Compound, Space group, Functional, Result, observed
SnSiO4, Cmcm, HSE06, computed minimum direct band gap 4.00 eV; ρ 4.94 g/cc, -
RbAgTe, Pmma, HSE06+D3, computed minimum direct band gap 1.78 eV; ρ 5.18 g/cc; E_hull (compound itself excluded from the hull) 99 meV atom⁻¹, -
NaTcSiO6, F-43m, HSE06, computed minimum direct band gap 1.17 eV, -
Na2SnTeO6, P21/c, r2SCAN, computed minimum direct band gap 2.08 eV, -
TaO2F, Cc, HSE06, computed minimum direct band gap 4.32 eV, "TaO2F (Pm-3m): optical gap = 4.1 eV (powder, diffuse reflectance)"
K5NaO2Cl2, Amm2, HSE06, computed minimum direct band gap 2.66 eV, -
B4P4N4Se3, Cm, HSE06, computed minimum direct band gap 3.09 eV, -
Ca2ScSbO6, R3, HSE06, computed minimum direct band gap 5.91 eV, -
K2SO3, P-3m1, HSE06, computed minimum direct band gap 6.61 eV, -
InMoO4, C2/m, HSE06, computed minimum direct band gap 2.01 eV, -
NbSeCl, C2/m, HSE06, computed minimum direct band gap 0.10 eV, -
La2OsI2, R-3m, rev-vdW-DF2, computed minimum direct band gap 0.49 eV, -
BaGeSe3, Cmc21, HSE06, computed minimum direct band gap 1.96 eV, -
Ba2LuAsO6, Fm-3m, HSE06, computed minimum direct band gap 5.14 eV; ρ 7.70 g/cc; E_hull (compound itself excluded from the hull) 75 meV atom⁻¹, -
Zn3AlPS3, R3m, PBE, computed minimum direct band gap 1.91 eV, -
PbC4O4, P4/mmm, r2SCAN, computed minimum direct band gap 1.48 eV, -